First-principles data

At the HSE level, neutral V_Ge in Cu2MnGeS4 (space group Pmn21, no. 31) (32 atoms per supercell, pure elements as reference) (remark: doubtful: it includes the strain energy of another functional's geometry) shows an E_f of 4.84 eV.
At the LDA level, a Sc4CSn2(001) slab (space group I4/mmm, no. 139) (22.2 Å thick film) (remark: doubtful: it includes the strain energy of another functional's geometry) shows a specific surface energy of 0.75 J m⁻².
At the B3PW91 level, a neutral In-on-Ga antisite (next to 3 As and 1 P) in In2GaP2As (space group Cm) (36-atom cell) shows a theoretical maximum gap around the Fermi energy of 1.583 eV and a theoretical energy gap between occupied and unoccupied states of 1.583 eV.
At the BEEF-vdW level, Si substituting for P in AcZnPO (space group P4/nmm) (1 in 8) shows a substitutional energy of 1.83 eV.